DFT results

PBEsol run on Pt4SSe7, 2D sheet (remark: doubtful) finished: IP = 5.7 eV
r2SCAN run on In3GaAl2N6 (P1), neutral Ga-on-Al antisite (site 2 of 2), 24-atom cell finished: mean radial shift ⟨Δr⟩ of the defect's first neighbours (negative if inward) = 0.050 Å, max. displacement of host atoms = 0.053 Å
LDA run on willemite-II Si3N4 (I-43d, cubic), S_N, on 1 of 16 sublattice sites finished: calculated largest spacing between adjacent energy levels near the Fermi level = 2.754 eV, calculated highest occupied to lowest unoccupied eigenvalue gap = 0.000 eV; vs observed: undoped Si3N4 (amorphous): band gap = 5.0 eV (298 K)
revTPSS run on YLaO3 (Cm, monoclinic), neutral V_O (site 1 of 3), 30-atom supercell at +4.5% equibiaxial strain parallel to (10-10), pure elements as reservoirs (remark: doubtful: it includes the strain energy of another functional's geometry) finished: E_form = 6.4 eV
PBE run on NiPtSi2 (P4mm, tetragonal) finished: DOS within ~0.2 eV of E_F = 0.241 states/eV per atom, mean Fermi velocity ⟨v_F⟩ = 5.812 10⁵ m/s
LDA run on rock-salt LaSb (Fm-3m) finished: DOS within ~0.4 eV of E_F = 0.172 states/eV per atom
HSE06 run on InBiSe3, 2D sheet finished: calculated largest spacing between adjacent energy levels near the Fermi level = 1.187 eV, calculated highest occupied to lowest unoccupied eigenvalue gap = 1.187 eV
SCAN run on Ga3AlP4 (P-43m, cubic) finished: volume = 21 Å³ per atom